Computed values

compound & system & functional & remark & result \\
\hline
Sn–O bond cleavage in Sn(OH)$_{3}$-OSn(OH)$_{3}$ (a cluster model of SnO$_{2}$) by F⁻ in aqueous solution & 4 additional explicit waters, etchant concentration 1 mol/L, via initial coordination of the entering group to the metal & LC-ωPBE-D3(BJ)/SMD//B3LYP-D4 & this method missed its lab check; includes the metal's uptake of water; the metal may hold too few waters; forms with a further bridge, which can be much lower, were left out & Gibbs energy of the reactant complex relative to the separated reactants (25 °C) -92.1 kJ/mol; Gibbs energy of the first transition state relative to the separated reactants (Sn-F forms, 25 °C) -60.8 kJ/mol; Gibbs energy of the intermediate relative to the separated reactants (with the bond whole and a new group other than water on the metal, 25 °C) -129.0 kJ/mol; Gibbs energy of the second transition state relative to the separated reactants (Sn-O breaks, 25 °C) -73.8 kJ/mol; Gibbs energy of the product complex relative to the separated reactants (25 °C) -105.1 kJ/mol \\
the aqueous cleavage of the Ga-N bond of GaCl2(H2O)-NHGa(OH)2(H2O) (a cluster model of GaN) by F⁻ & 3 further explicit waters, etchant at 1 mol/L, a path on which the metal first binds the new group & ωB97M-V/SMD//B3LYP-D4 & this method missed its lab check; includes the metal's uptake of water; the metal may hold too few waters; forms with a further bridge, which can be much lower, were left out & Gibbs energy of the reactant complex relative to the separated reactants (25 °C) 3.5 kJ/mol; Gibbs energy of the first transition state relative to the separated reactants (Ga-F forms and 2 H transfers, 25 °C) 21.3 kJ/mol; Gibbs energy of the intermediate relative to the separated reactants (with the bond whole and a new group other than water on the metal, 25 °C) -9.1 kJ/mol; Gibbs energy of the second transition state relative to the separated reactants (Ga-N breaks, 25 °C) 45.5 kJ/mol; Gibbs energy of the product complex relative to the separated reactants (25 °C) -33.1 kJ/mol \\
oxidation of the Ge–Si bond in GeH(OH)$_{2}$-SiH$_{3}$ (a cluster model of SiGe) by aqueous H$_{2}$O$_{2}$ in the presence of HF & 3 additional explicit water molecules, 1 M preassociated etchant, stepwise oxidation & PBE0-D3(BJ)/SMD//B3LYP-D4 & this method missed its lab check & Gibbs energy of the reactant complex relative to the separated reactants (25 °C) 5.1 kJ/mol; Gibbs energy of the first transition state relative to the separated reactants (Si-F forms, Ge-Si breaks and 4 H transfers, 25 °C) 46.8 kJ/mol; Gibbs energy of the first intermediate relative to the separated reactants (with the bond broken and nothing in its place, 25 °C) 19.5 kJ/mol; Gibbs energy of the second intermediate relative to the separated reactants (with the bond broken and nothing in its place, 25 °C) 15.6 kJ/mol; Gibbs energy of the third transition state relative to the separated reactants (2 H transfers, 25 °C) 21.1 kJ/mol; Gibbs energy of the third intermediate relative to the separated reactants (with the bond broken and nothing in its place, 25 °C) 18.1 kJ/mol \\
aqueous oxidation of the Si-P bond of Si(OH)3-PH2 (a cluster model of phosphorus-doped silicon) by HO2⁻ & 3 additional explicit water molecules, 1 M etchant, stepwise oxidation & ωB97M-V/SMD//B3LYP-D4 & this method missed its lab check & Gibbs energy of the reactant complex relative to the separated reactants (25 °C) -19.2 kJ/mol; Gibbs energy of the first transition state relative to the separated reactants (Si-O forms, 25 °C) 19.3 kJ/mol; Gibbs energy of the first intermediate relative to the separated reactants (adduct, 25 °C) 1.6 kJ/mol; Gibbs energy of the second transition state relative to the separated reactants (Si-P breaks, 25 °C) 14.2 kJ/mol; Gibbs energy of the second intermediate relative to the separated reactants (with the bond broken and a new group on the center, 25 °C) -18.3 kJ/mol; Gibbs energy of the third transition state relative to the separated reactants (P-O forms and O-O breaks, 25 °C) 31.6 kJ/mol \\
HF-mediated Si–O bond scission in the SiO$_{2}$ model cluster Si(OH)$_{2}$F-OSi(OH)$_{3}$ in water & 4 extra explicit H2O, [etchant] = 1 M, associative pathway & ωB97M-V/SMD//B3LYP-D4 & this method missed its lab check & Gibbs energy of the reactant complex relative to the separated reactants (25 °C) 12.0 kJ/mol; Gibbs energy of the first transition state relative to the separated reactants (Si-F forms, 25 °C) 38.4 kJ/mol; Gibbs energy of the first intermediate relative to the separated reactants (adduct, 25 °C) 17.2 kJ/mol; Gibbs energy of the second transition state relative to the separated reactants (H transfer, 25 °C) 34.6 kJ/mol; Gibbs energy of the second intermediate relative to the separated reactants (adduct, 25 °C) 30.7 kJ/mol; Gibbs energy of the third transition state relative to the separated reactants (Si-O breaks, 25 °C) 37.2 kJ/mol \\
aqueous hydrolysis of the silicon–nitrogen bond by H2O in silicon nitride modeled as the Si(NH$_{2}$)$_{2}$(OH)-NHSiH$_{3}$ cluster & in neat water with 2 additional explicit waters, associative route & LC-ωPBE-D3(BJ)/SMD//B3LYP-D4 & this method missed its lab check & Gibbs energy of the reactant complex relative to the separated reactants (25 °C) 15.3 kJ/mol; Gibbs energy of the first transition state relative to the separated reactants (Si-O forms and 2 H transfers, 25 °C) 58.2 kJ/mol; Gibbs energy of the first intermediate relative to the separated reactants (adduct, 25 °C) -4.3 kJ/mol; Gibbs energy of the second transition state relative to the separated reactants (H transfer, 25 °C) 32.5 kJ/mol; Gibbs energy of the second intermediate relative to the separated reactants (adduct, 25 °C) 33.1 kJ/mol; Gibbs energy of the third intermediate relative to the separated reactants (adduct, 25 °C) 15.9 kJ/mol \\
Ti-O bond breaking by H2O in the water-solvated Ti(OH)$_{3}$-OTi(OH)$_{3}$ cluster model of TiO$_{2}$ & hydrolysis in pure water, 2 additional explicit water molecules & PBE0-D3(BJ)/SMD//B3LYP-D4 & this method missed its lab check; includes the metal's uptake of water; the metal may hold too few waters; forms with a further bridge, which can be much lower, were left out & Gibbs energy of the reactant complex relative to the separated reactants (25 °C) 11.5 kJ/mol; Gibbs energy of the transition state relative to the separated reactants (Ti-O breaks, 25 °C) 52.0 kJ/mol; Gibbs energy of the product complex relative to the separated reactants (25 °C) 40.1 kJ/mol \\
aqueous Sc(OH)$_{2}$(H$_{2}$O)-OSc(OH)$_{2}$(H$_{2}$O) + H$_{2}$O$_{2}$ reaction (Sc–O cleaved, etchant O–O bond preserved, Sc$_{2}$O$_{3}$ cluster model) & 3 additional explicit waters, etchant concentration 1 mol/L, via initial coordination of the entering group to the metal & ωB97M-V/C-PCM//B3LYP-D4 & this method missed its lab check; includes the metal's uptake of water; the metal may hold too few waters; forms with a further bridge, which can be much lower, were left out & Gibbs energy of the reactant complex relative to the separated reactants (25 °C) -92.0 kJ/mol; Gibbs energy of the first transition state relative to the separated reactants (Sc-O forms, 25 °C) -83.2 kJ/mol; Gibbs energy of the first intermediate relative to the separated reactants (with the bond whole and a new group other than water on the metal, 25 °C) -100.5 kJ/mol; Gibbs energy of the second intermediate relative to the separated reactants (with the bond whole and a new group other than water on the metal, 25 °C) -110.5 kJ/mol; Gibbs energy of the third transition state relative to the separated reactants (Sc-O breaks, 25 °C) -72.3 kJ/mol; Gibbs energy of the product complex relative to the separated reactants (25 °C) -85.8 kJ/mol \\
Si-O bond breaking by H2O in the water-solvated SiF$_{3}$-OSi(OH)$_{3}$ cluster model of SiO$_{2}$ & in water alone, 1 additional explicit solvent water, associative mechanism & PBE0-D3(BJ)/SMD//B3LYP-D4 & this method missed its lab check & Gibbs energy of the reactant complex relative to the separated reactants (25 °C) 4.1 kJ/mol; Gibbs energy of the first transition state relative to the separated reactants (Si-O forms, 25 °C) 22.5 kJ/mol; Gibbs energy of the first intermediate relative to the separated reactants (adduct, 25 °C) 14.5 kJ/mol; Gibbs energy of the second transition state relative to the separated reactants (H transfer, 25 °C) 28.1 kJ/mol; Gibbs energy of the second intermediate relative to the separated reactants (adduct, 25 °C) 23.8 kJ/mol; Gibbs energy of the third intermediate relative to the separated reactants (adduct, 25 °C) 31.3 kJ/mol \\
reaction Si(SiH$_{3}$)$_{2}$(OH)-SiH$_{3}$ + OH⁻ (Si-Si cleavage, aqueous, Si cluster model) & no further explicit waters, etchant at 1 mol/L, associative path & PBE0-D3(BJ)/SMD//B3LYP-D4 & this method missed its lab check; with so few waters the separated reactants lie too high, so the etchant seems too reactive & Gibbs energy of the reactant complex relative to the separated reactants (25 °C) -59.1 kJ/mol; Gibbs energy of the first transition state relative to the separated reactants (Si-O forms and H transfer, 25 °C) 7.6 kJ/mol; Gibbs energy of the first intermediate relative to the separated reactants (adduct, 25 °C) -40.7 kJ/mol; Gibbs energy of the second transition state relative to the separated reactants (Si-Si breaks, 25 °C) -28.4 kJ/mol; Gibbs energy of the second intermediate relative to the separated reactants (with the bond broken and a new group on the center, 25 °C) -45.3 kJ/mol; Gibbs energy of the third transition state relative to the separated reactants (H transfer, 25 °C) -41.7 kJ/mol \\
aqueous acid attack by H$_{3}$O⁺ on cluster-modeled HfO$_{2}$ (HfF$_{3}$-OHf(OH)$_{3}$) with hydrolytic Hf-O bond rupture & reactants plus 3 explicit H2O, etchant conc. 1 M, hydrolysis route & r²SCAN-D4/SMD//B3LYP-D4 & this method missed its lab check; includes the metal's uptake of water; the metal may hold too few waters; forms with a further bridge, which can be much lower, were left out & Gibbs energy of the reactant complex relative to the separated reactants (25 °C) -140.9 kJ/mol; Gibbs energy of the transition state relative to the separated reactants (Hf-O breaks, 25 °C) -74.6 kJ/mol; Gibbs energy of the product complex relative to the separated reactants (25 °C) -103.5 kJ/mol \\
SiF$_{2}$–NH linkage (Si–N) in the cyclic silicon nitride cluster SiF$_{2}$NH(SiH$_{2}$NH)$_{3}$ cleaved by water in aqueous solution & in neat water with 3 additional explicit waters, associative route & ωB97M-V/SMD//B3LYP-D4 & this method missed its lab check & Gibbs energy of the reactant complex relative to the separated reactants (25 °C) 24.2 kJ/mol; Gibbs energy of the first transition state relative to the separated reactants (Si-O forms, 25 °C) 38.8 kJ/mol; Gibbs energy of the first intermediate relative to the separated reactants (adduct, 25 °C) 21.7 kJ/mol; Gibbs energy of the second transition state relative to the separated reactants (H transfer, 25 °C) 37.8 kJ/mol; Gibbs energy of the second intermediate relative to the separated reactants (adduct, 25 °C) 17.5 kJ/mol; Gibbs energy of the third transition state relative to the separated reactants (H transfer, 25 °C) 30.4 kJ/mol \\
acidic hydrolysis of Si(CH$_{2}$Cl)(CH$_{3}$)$_{2}$-OSiH$_{3}$ at the Si-O bond by H$_{3}$O⁺ in water (cluster model of a silylated oxide or low-k film) & direct mechanism with no adduct intermediate, 3 additional explicit waters, etchant concentration 1 mol/L & PBE0-D3(BJ)/SMD//B3LYP-D4 & this method missed its lab check; probably too high, as the hydronium must stay beside the bond & Gibbs energy of the reactant complex relative to the separated reactants (25 °C) 29.8 kJ/mol; Gibbs energy of the transition state relative to the separated reactants (Si-O forms, Si-O breaks and H transfer, 25 °C) 101.2 kJ/mol; Gibbs energy of the product complex relative to the separated reactants (25 °C) 44.0 kJ/mol \\
Si nitride Si-N bond cleavage by H$_{2}$PO$_{4}$⁻ (Si(NH$_{2}$)(OH)$_{2}$-NH$_{2}$ cluster, aqueous phase) & 3 extra explicit H2O, [etchant] = 1 M, associative pathway & ωB97M-V/SMD//B3LYP-D4 & this method missed its lab check & Gibbs energy of the reactant complex relative to the separated reactants (25 °C) 9.9 kJ/mol; Gibbs energy of the first transition state relative to the separated reactants (Si-O forms, 25 °C) 27.7 kJ/mol; Gibbs energy of the first intermediate relative to the separated reactants (adduct, 25 °C) 21.3 kJ/mol; Gibbs energy of the second transition state relative to the separated reactants (H transfer, 25 °C) 27.2 kJ/mol; Gibbs energy of the second intermediate relative to the separated reactants (adduct, 25 °C) -25.8 kJ/mol; Gibbs energy of the third transition state relative to the separated reactants (Si-N breaks, 25 °C) -17.8 kJ/mol \\
Zr–O bond cleavage in Zr(OH)$_{3}$-OZr(OH)$_{3}$ (a cluster model of ZrO$_{2}$) by HF$_{2}$⁻ in aqueous solution & 1 further explicit water, [etchant] = 1 M, path with the metal binding the incoming group first & ωB97M-V/C-PCM//B3LYP-D4 & this method missed its lab check; includes the metal's uptake of water; the metal may hold too few waters; with so few waters the separated reactants lie too high, so the etchant seems too reactive; forms with a further bridge, which can be much lower, were left out & Gibbs energy of the reactant complex relative to the separated reactants (25 °C) -12.0 kJ/mol; Gibbs energy of the first transition state relative to the separated reactants (Zr-F forms, 25 °C) -4.7 kJ/mol; Gibbs energy of the first intermediate relative to the separated reactants (with the bond whole and a new group other than water on the metal, 25 °C) -90.9 kJ/mol; Gibbs energy of the second transition state relative to the separated reactants (Zr-F forms, 25 °C) -74.6 kJ/mol; Gibbs energy of the second intermediate relative to the separated reactants (with the bond whole and a new group other than water on the metal, 25 °C) -164.9 kJ/mol; Gibbs energy of the third transition state relative to the separated reactants (H transfer, 25 °C) -105.5 kJ/mol \\
Si-N bond breaking by aqueous NH$_{4}$⁺/HF$_{2}$⁻ etchant in the Si nitride model cluster Si(OH)$_{2}$F-NHSiH$_{3}$ & 3 additional explicit water molecules, 1 M preassociated etchant, associative pathway & LC-ωPBE-D3(BJ)/SMD//B3LYP-D4 & this method missed its lab check & Gibbs energy of the reactant complex relative to the separated reactants (25 °C) 16.6 kJ/mol; Gibbs energy of the first transition state relative to the separated reactants (Si-F forms, 25 °C) 45.8 kJ/mol; Gibbs energy of the first intermediate relative to the separated reactants (adduct, 25 °C) 15.1 kJ/mol; Gibbs energy of the second transition state relative to the separated reactants (H transfer, 25 °C) 23.1 kJ/mol; Gibbs energy of the second intermediate relative to the separated reactants (adduct, 25 °C) -5.1 kJ/mol; Gibbs energy of the third transition state relative to the separated reactants (Si-N breaks, 25 °C) 7.0 kJ/mol \\